Calculated properties

[GGA-PBEsol] AsC2CdTa4 (space group Amm2, No. 38) (remark: doubtful: it relaxed to a cell whose proportions differ from the given one's by over 8%): density of states within about 0.4 eV of the Fermi level = 0.342 states/eV per atom
[r²SCAN+SOC] barium calcium silver sulfide (Ba2CaAg2S4) (space group C2/m, No. 12): calculated band gap = 1.9 eV
[r²SCAN] (010) ordered Ge2.5Si1.5C surface (space group Imm2, No. 44), 5.4 Å film: mean distance to the nearest neighbour = 2.114 Å, distance between the film's outermost nuclei = 4.803 Å, shortest distance between two atoms = 1.474 Å
[r²SCAN+SOC] strontium arsenide (Sr5As3) (space group P6_3/mcm, No. 193), Ba dopant on a Sr site (BaSr) (3-fold site), 1 in 20: density of states within about 0.4 eV of the Fermi level = 0.250 states/eV per atom